Task: estimate the DFT (r2SCAN) result for Cu₃S₄ (space group Fd3̄m, #227).
Answer: shear modulus 20 GPa and Young's modulus 57 GPa

Task: estimate the Ziman's formula (on r2SCAN's electron-phonon coupling, with PBEsol's spin-orbit correction) result for La3ThP4 (space group Pm-3m) (spin-orbit: if heavy).
Answer: rise of the phonon-limited resistivity with temperature at 300 K in r2SCAN, with any correction for spin-orbit coupling 0.376 % per K

Q: What does r2SCAN+rVV10 give for the (011̄1) surface plane of Ga₂Hg (space group P3̄m1, #164)?
A: The work function is 4.17 eV.

Task: estimate the DFT (r2SCAN) result for As₂LiSSc₃Te (space group R3m, #160).
Answer: net moment 0.00 μB/atom

Task: estimate the DFT (r2SCAN) result for O₃RaV (space group P6₃/mmc, #194).
Answer: bulk modulus 132 GPa

Task: estimate the hybrid DFT (HSE06) result for Mo₂O₇Rb₂ (space group P3̄m1, #164).
Answer: theoretical least direct gap 5.64 eV and theoretical band gap with spin-orbit coupling 5.51 eV

Task: estimate the DFT (r2SCAN) result for the (031) surface plane of ordered PbZr₀.₇₅Ti₀.₂₅O₃ (space group Pm, #6).
Answer: surface energy 0.97 J/m2

Task: estimate the DFT (r2SCAN) result for Mg₅YZr₄ (space group Cmmm, #65).
Answer: volume 24.0 Å³/atom

Q: What does r2SCAN+rVV10 give for the (110) surface plane of Ag₂AsCuSe₄ (space group I4̄, #82)?
A: The surface energy is 0.46 J/m2.

Q: What does DFT (r2SCAN) give for the (110) surface of LuRh2In (space group Fm-3m)?
A: The work function is 4.08 eV.

Task: estimate the DFT (r2SCAN) result for PbGe3O8 (space group P-3m1).
Answer: energy of formation -1.53 eV/atom

Task: estimate the DFT (LDA) result for Hf₂IrRh (space group Cmcm, #63).
Answer: density 15.86 g/cm³, energy above competing phases -20 meV/atom and states at Fermi level 0.34 per eV per atom

Q: What does r2SCAN with the coupling to phonons give for PbPtZr₆ (space group Pm3̄, #200)?
A: The Sommerfeld coefficient γ in r2SCAN is 42.82 mJ/(mol K²).

Q: What does hybrid DFT (HSE06) give for SScSe (space group P1̄, #2)?
A: The theoretical least direct gap is 1.99 eV.

Q: What does anisotropic Eliashberg theory in r2SCAN give for CTcV₂ (space group R3̄m, #166) (spin-orbit: if heavy)?
A: The superconducting temperature by anisotropic Eliashberg theory in r2SCAN, with any correction for spin-orbit coupling is 5.1 K.

Task: estimate the DFT (r2SCAN) result for WRu7 (space group P-6m2).
Answer: net moment 0.00 μB/atom

Q: What does r2SCAN+U give for BiMnO₄Pb (space group P4̄2₁c, #114)?
A: The shear modulus is 16 GPa and the Young's modulus is 44 GPa.

Q: What does Boltzmann equation in the hybrid HSE06 give for AuNaO₂ (space group P2₁/c, #14)?
A: The share of the lattice thermal conductivity that is tunnelling between modes at 300 K by the Boltzmann equation in HSE06 is 11.81 %, the ratio of the lattice thermal conductivity in HSE06 at 300 K in the best direction to that in the worst is 2, the lattice thermal conductivity in HSE06 at 300 K in the worst direction is 1.74 W/(m K), the mean width of the phonons, as a share of their frequency, in HSE06 at 300 K is 4.7 % and the mean lattice thermal conductivity at 300 K by the Boltzmann equation in HSE06 is 2.45 W/(m K).

Q: What does DFT (r2SCAN) give for CoRhP (space group F-43m)?
A: The bulk modulus is 241 GPa.

Task: estimate the DFT (r2SCAN) result for Ru3OsGa4Al4 (space group P4mm).
Answer: energy of formation -0.52 eV/atom

Q: What does r2SCAN+rVV10 give for the (031) surface plane of AsBi₂ (space group Imma, #74)?
A: The surface energy is 0.32 J/m2.

Q: What does DFT (r2SCAN) give for the (102) surface of Ba2Gd2O5 (space group P4mm)?
A: The surface energy is 0.64 J/m2.

Q: What does DFT (r2SCAN) give for the (101) surface plane of AgO (space group P4₂/mmc, #131)?
A: The work function is 5.51 eV.

Q: What does DFT (r2SCAN) give for AlW2O6 (space group P42/mnm)?
A: The energy of formation is -2.48 eV/atom.

Q: What does r2SCAN+rVV10 give for ordered Cd₀.₅Zn₀.₅Sb₂O₄ (space group P2, #3)?
A: The volume is 15.6 Å³/atom.

Task: estimate the DFT (r2SCAN) result for ZrTiFe4 (space group F-43m).
Answer: density 7.11 g/cm³, energy above competing phases 0 meV/atom, cohesive energy 5.05 eV/atom and states at Fermi level 0.66 per eV per atom

Task: estimate the DFT-PBEsol result for C₂NiYb (space group Amm2, #38).
Answer: theoretical band gap 0.00 eV

Task: estimate the DFT (r2SCAN) result for B₃Be₇ (space group Im3̄m, #229).
Answer: shear modulus 97 GPa and Young's modulus 240 GPa

Task: estimate the DFT (r2SCAN) result for C₄PaTh₃ (space group R3̄m, #166).
Answer: volume 18.6 Å³/atom

Task: estimate the PBEsol, harmonic result for Cu₂O₃Ti (space group Pmmn, #59).
Answer: lowest optical phonon at Γ (negative if imaginary) by PBEsol -94 cm⁻¹, highest phonon at Γ without the LO shift by PBEsol 685 cm⁻¹, lowest phonon among the waves that double the cell (negative if imaginary) by PBEsol -80 cm⁻¹, most imaginary phonon (negative, or 0 if there is none) by PBEsol -94 cm⁻¹ and top of the phonon spectrum by PBEsol 686 cm⁻¹

Task: estimate the hybrid DFT (HSE06) result for O₄Pd₃Sr (space group Pm3̄n, #223).
Answer: net moment 0.00 μB/atom

Task: estimate the DFT (r2SCAN) result for O₄SbSc (space group P2/c, #13).
Answer: lattice thermal conductivity in its best direction at 300 K by the Boltzmann equation in r2SCAN 18.06 W/(m K) and ratio of the lattice thermal conductivity to the linear expansion at 300 K in r2SCAN 3.54 MW/m